Calculated properties

Calculations on Ti6Sb2S [P-62m] with DFT (r2SCAN) yield an absorption cross section per unit volume of a small sphere in water from 400 to 700 nm of 16 μm²/μm³ and an absorption cross section per unit volume of a small sphere in water from 700 to 1350 nm of 3.7 μm²/μm³. Calculations on Rb2Np3IrO12 [R-3m] with DFT (r2SCAN) yield a Fermi-level DOS including spin-orbit effects of 0.14 per eV per atom. With r2SCAN+rVV10, we obtain for K2TiBr4F2 [C2/m] a hole effective mass at 19° from [101] of 0.74 mₑ, a hole effective mass at 18° from [10−1] of 2.6 mₑ and an effective hole mass parallel to b of 2.9 mₑ. Calculations on SrMgRhZn2 [P4/mmm] with DFT (r2SCAN) yield a nearest-neighbour bond length d(Mg–Rh) of 2.42 Å, a nearest-neighbour bond length d(Rh–Zn) of 2.43 Å and a nearest-neighbour bond length d(Sr–Zn) of 3.43 Å. Calculations on MoCoB [Pnma] with DFT (r2SCAN) yield a K0 of 329 GPa. With DFT (r2SCAN), we obtain for Hf3Mn2Ag [P4/mmm] a nearest-neighbour bond length d(Hf–Mn) of 2.66 Å and a nearest-neighbour bond length d(Hf–Ag) of 3.02 Å. With r2SCAN+rVV10, we obtain for Na2BiAsTe4 [P2/m] a volume per atom of 30.4 Å³ per atom. With DFT (r2SCAN), we obtain for YbAuCd [Pnma] a heat of formation of -0.71 eV atom⁻¹. Calculations on SrCuSn3 [Cmcm] with DFT (r2SCAN) yield an imaginary part of the interband dielectric function at 0.5 eV of 56, an imaginary part of the interband dielectric function at 0.75 eV of 47, an imaginary part of the interband dielectric function at 1 eV of 32, an imaginary part of the interband dielectric function at 1.25 eV of 24, an imaginary part of the interband dielectric function at 1.5 eV of 22 and an imaginary part of the interband dielectric function at 2 eV of 19. With DFT (r2SCAN), we obtain for orthorhombic cesium molybdate an elastic tensor component C11 of 43.3 GPa, an elastic tensor component C12 of 13.6 GPa, an elastic tensor component C13 of 14.7 GPa, an elastic tensor component C22 of 30.9 GPa, an elastic tensor component C23 of 15.8 GPa and an elastic tensor component C33 of 35.3 GPa. With r2SCAN+rVV10, we obtain for CaSb2 (calcium diantimonide) [P21/m] an imaginary part of the interband dielectric function at 3 eV of 14 and an imaginary part of the interband dielectric function at 5 eV of 7.4. With r2SCAN+rVV10, we obtain for Hf5P2Te4 [R-3m] a volume per atom of 22.9 Å³ per atom.